Computed values

compound	system	theory	Wiberg bond order from Mo to the ligand's carbonyl O	Wiberg bond order from Mo to oxo	Wiberg bond order from Mo to hydroxide	Wiberg bond order from Mo to water
aqueous [MoO(C5H7O2)(OH)2(H2O)]	distorted octahedral, doublet, ligand bound by 2 carbonyl O; ligand, in any protonation state: acetylacetonate	ωB97M-V/SMD//B3LYP-D4 with no outer waters	0.43	1.86	0.73	0.13